DFT results

Task: estimate the r²SCANh result for AgZn₇Al₇GeP₈S₈ (R3m).
Answer: magnetic moment 0.00 μB per atom

Q: What does HSE06 hybrid DFT give for LiCa₅V₃O₉ (C2/m)?
A: The theoretical band gap is 0.87 eV.

Task: estimate the r2SCAN meta-GGA result for Hf₂Co₃Ni (R-3m).
Answer: formation energy -0.32 eV per atom

Q: What does r2SCAN meta-GGA give for CaY₁₁Rh₆Pt₃₀ (P-3m1)?
A: The density is 15.24 g/cm³, the energy above competing phases is 47 meV/atom, the cohesive energy is 6.15 eV/atom and the states at Fermi level is 0.75 per eV per atom.

Q: What does r2SCAN meta-GGA give for BaSi₅PN₉ (Cm)?
A: The magnetic moment is 0.00 μB per atom.

Task: estimate the DD-RSH-CAM with spin-orbit coupling result for Tl₂CS₃ (thallium(I) trithiocarbonate) (C2/c).
Answer: theoretical excess of the least direct gap over the band gap by DD-RSH-CAM 0.32 eV

Q: What does r²SCAN+U ΔSCF, scaled to measurement give for grossular garnet Ca₃Al₂Si₃O₁₂?
A: The estimated energy of Ce³⁺'s lowest 4f-5d absorption is 2.72 eV.

Task: estimate the r2SCAN meta-GGA result for Rh₄Pd₂Pt (R3m).
Answer: formation energy 0.01 eV per atom

Task: estimate the r2SCAN meta-GGA result for the Hf₆Ta₁₉C₂₁N₆(0001) surface (P-31m).
Answer: work function 3.88 eV

Task: estimate the r²SCAN+rVV10 result for Ti₁₂GeW₂O₃₂ (C2).
Answer: formation energy -3.07 eV per atom

Task: estimate the r²SCAN for the defects, against the other code's G0W0 band edges result for BaLu2Te4 (Pnma).
Answer: p-type doping limit above G0W0's valence-band top -0.02 eV and n-type doping limit below G0W0's conduction-band bottom -0.96 eV

Q: What does r²SCAN+rVV10 give for Tl₂TiO₃ (Pnma)?
A: The magnetic moment is 0.00 μB per atom.